Simulation summary

formula	symmetry	system	method	remark	result
m-HfO₂	-	S_O–Hᵢ pair, O site with Hf coordination number 3 and average bond distance 2.08 Å, supercell moment 1 μB for charge 0, 0 μB for charge -1	r²SCAN + one-dimensional multiphonon theory with HSE06 coupling	one charge is never the lowest (negative U); the host also self-traps holes; other routes probably dominate; such values missed their lab check badly, and real capture can be far faster	direct multiphonon capture cross-section at 300 K (hole capture at charge -1) 7.5e-18 cm²
amorphous InGaZnO₄ surface carrying 6.9 × 10¹⁴ OH/cm²	-	band of the W-O stretch of OH bonded to Ga and W (mixed with the bend of OH bonded to Ga and In; one mode per cell) at the reacting site before the step O-H* + O-WF5* → (O)2WF4* + HF (earlier: WF6 binds at O-H and loses F as HF), computational cell 1.2 nm² in area	rev-vdW-DF2	not checked against measurements; one small patch, and a learned potential made the glass	infrared intensity (per cell, field normal to the surface) 4.5 km/mol
amorphous Ga-Zn oxide (Ga:Zn = 1:2)	-	Zn atom (neighbours O at 1.92, 1.99, 2.06 and 2.27 Å; nearest metal Ga at 2.84 Å; 2.79 Å from the defect) at interstitial H (charge +1; as a hydroxyl; nearest metals Zn at 2.3 Å, Zn at 2.5 Å, Ga at 2.6 Å, Zn at 2.8 Å and Ga at 2.9 Å)	r²SCAN	not checked against measurements; a learned potential made the glass; includes a lasting rearrangement of the glass; without the cell's charged background, about 0.2 eV higher per unit of positive charge; with the core hole its sign may differ	initial-state Zn 1s binding-energy shift (relative to its element's mean in the defect-free film) 0.36 eV; initial-state Zn 1s binding-energy shift (relative to the same atom without the defect) -0.60 eV
clean bixbyite In₂O₃(111)	-	reaction InCl3* + CO(g) → InCl3(CO)* at a top In atom (originally bonded to 5 O), periodic surface cell, 1.78 nm² in area	r²SCAN+rVV10	not checked against measurements; a state may be metastable; the last uptake includes an O atom's return to its site	reaction energy of the ligand's uptake 0.13 eV
RuTi	Pm3̄m, cubic	vacancy-mediated Ag diffusion, substitutional on the Ru site, paired with a Ru vacancy, chemical potentials limited by the elemental phases or spontaneous vacancy formation, competing compounds neglected	optB86b-vdW on r²SCAN geometries	the same calculation in r2SCAN missed its lab check; an upper bound; diffusion in real samples may be far faster	activation energy of diffusion with equilibrium vacancies (Ru-rich) 6.39 eV; activation energy of diffusion with equilibrium vacancies (Ti-rich) 4.86 eV
HfZrO₄	Pc, monoclinic	Y_Zr–Y_Zr pair, polar orthorhombic phase, Hf and Zr in alternate (001) planes, charge -1, spin 1/2, about C1 symmetry, nucleus: Y with 7 O at 2.16 to 2.35 Å, part of the defect, 4.43 Å from the atom with the most spin	HSE06	this charge is never the stable one; the isotropic part lacks core polarization	principal ⁸⁹Y hyperfine value (smallest in size) -0.27 MHz; principal ⁸⁹Y hyperfine value (middle in size) -0.32 MHz; principal ⁸⁹Y hyperfine value (largest in size) -0.72 MHz
bare β-Si3N4(0001)	-	surface Si atom (bonded to 3 N, and to Cl of the adsorbate; 0.2 Å below the adsorbate-free surface's top heavy atom; one of 2 alike) beside reacted Si2Cl6 (split into Cl4Si2 (on N and Si) and 2 × Cl (on Si)), coverage 0.67 per nm²	HSE06 ΔSCF on r²SCAN+rVV10 geometries	its lab check passed, but had no case like this; the surface is metastable, as it has a lower form; other products may be lower	core-level Si 2p3/2 binding energy (from the vacuum level of the adsorbate-free surface, calibrated to one measured line) 107.71 eV; core-level Si 2p3/2 binding-energy shift (relative to the substrate's own line) 0.90 eV
O vacancy with added F near the interface of SiO₂ on the (001) surface of Si (model 2)	-	0.8 Å from interface 1 on the Si side	HSE06	one site in one model; this method missed its lab check	transition level above valence band of Si (+1/-1) 0.74 eV
non-crystalline SiO₂ carrying 4.1 OH per nm² of surface	-	surface O atom (bonded to Si, and to Ge of the adsorbate; 0.7 Å below the adsorbate-free surface's top heavy atom; one of 2 alike) beside the adsorbed product of the step O-H* + O-GeF3* → (O)2GeF2* + HF (earlier: GeF4 binds at O-H and loses F as HF), at a coverage of 0.69/nm²	PBEsol ΔSCF on r²SCAN+rVV10 geometries	its lab check passed, but had no case like this; one small patch, and a learned potential made the glass; the surface is metastable, as it has a lower form; the product may have lower forms	core-level O 1s binding energy (from the vacuum level of the adsorbate-free surface, calibrated to one measured line) 538.56 eV; core-level O 1s binding-energy shift (relative to the substrate's own line) 0.39 eV
an O vacancy near the interface of orthorhombic HfO2(100) on amorphous SiO2	-	5.7 Å into the amorphous SiO2 from interface 1, at a site bonded to 2 Si	HSE06	one site in one model; includes a wider rearrangement of the stack; this method missed its lab check	effective correlation energy U (charge +1) -1.24 eV
Cp adsorbed on Al-terminated Ni2Al3(10-11)	-	-	optB88-vdW//rev-vdW-DF2	the same calculation in rev-vdW-DF2 missed its lab check	formation energy (against CH4(g) and H2(g)) 4.22 eV
surface reaction SiCl₂OCH(CH₃)₂_ads → SiClOCH(CH₃)₂_ads + Cl_ads on C54-type TiSi₂(131) terminated by both Si and Ti atoms (axis convention a < b < c)	-	-	optB88-vdW//rev-vdW-DF2	not checked against measurements	reaction energy (each species adsorbed separately) -0.83 eV